| compound | symmetry | system | theory | remark | E$_{vac}$ − E$_F$ [eV] |
|---|---|---|---|---|---|
| Ti$_3$Ir$_2$NiIn$_2$Al | - | (010)-oriented film, about 13 Å thick (on the ordered crystal's own axes) | GAM | - | 4.20 |
| Ba$_2$In$_3$Bi$_2$ intermetallic | - | (100)-oriented film, about 12 Å thick (on the ordered crystal's own axes), with Sb for the outermost Bi | r²SCAN | - | 3.35 |
| yttrium zirconium arsenide (Y$_2$ZrAs$_3$) | No. 139 | (0 0 1) surface plane, 16.8 Å film | LDA | - | 3.65 |
| RhInBi intermetallic | No. 216 | (1 1 0) surface plane, 16.0 Å film | SG4 | - | 4.19 |
| V$_3$Cu intermetallic | No. 65 | (0 1 0) surface plane, 7.8 Å film | HSE | - | 4.44 |
| aluminum silicide (Al$_{12}$Si) | No. 204 | (0 0 1) surface plane, 3.8 Å film | r2SCAN+D3(BJ) | - | 4.01 |
| SrIn5 | P6/mmm | (10-10) surface, 17.9 Å film | r2SCAN+rVV10 | - | 4.13 |
| Pt$_5$Ni$_4$ intermetallic | No. 139 | (1 1 0) surface plane, 17.0 Å film | r²SCAN | - | 5.33 |
| NbRu$_2$Fe intermetallic | No. 123 | (1 1 0) surface plane, 11.0 Å film | mBEEF | - | 4.66 |
| Au$_{13}$Cu$_2$ intermetallic | No. 2 | (1 1 0) surface plane, 7.9 Å film | WC | - | 5.07 |
| ScHfAg$_4$ intermetallic | No. 123 | (1 1 0) surface plane, 9.9 Å film | MS1 | - | 4.27 |
| Hf$_2$RhZn intermetallic | - | (110)-oriented film, about 9 Å thick, with Ir for the outermost Rh | GGA-PBEsol | - | 4.27 |
| Ca$_2$Pd$_6$Ga intermetallic | No. 12 | (0 0 1) surface plane, 5.9 Å film | r²SCAN | doubtful | 4.78 |
| cobalt nickel silicide (CoNi$_2$Si$_6$) | No. 12 | (1 0 0) surface plane, 7.6 Å film | GGA-PBEsol | - | 4.96 |
| Pt$_7$Ag$_4$ intermetallic | No. 12 | (0 0 1) surface plane, 20.1 Å film | GGA-PBEsol | - | 5.56 |
| barium palladium arsenide (BaPdAs) | No. 187 | (11-20) surface plane, 8.6 Å film | GGA-PBEsol | - | 3.34 |
| BaSr8Ca4 | - | (100) film, about 7 Å thick (on the ordered crystal's own axes) | r²SCAN | - | 2.62 |
| MgRuGa intermetallic | - | (110)-oriented film, about 14 Å thick, with In for the outermost Ga | HSE | - | 4.26 |
| Zr$_4$ZnIn intermetallic | No. 12 | (1 1 0) surface plane, 14.5 Å film | HSE | - | 3.73 |
| Ag$_3$Al intermetallic | No. 15 | (0 0 1) surface plane, 11.7 Å film | LDA | - | 4.95 |
| Ta$_6$V$_7$ intermetallic | No. 166 | (10-11) surface plane, 4.3 Å film | GGA-PBEsol | - | 4.19 |
| Sc$_2$Pd$_3$Sn$_2$ intermetallic | No. 160 | (11-20) surface plane, 9.1 Å film | GGA-PBEsol | - | 3.99 |
| Pt$_2$Au intermetallic | No. 164 | (0001) surface plane, 7.0 Å film | r2SCAN+SOC | - | 5.95 |
| ZrSnS2Te2 | Pm | sheet, 2 layers | SOGGA | doubtful | 5.45 |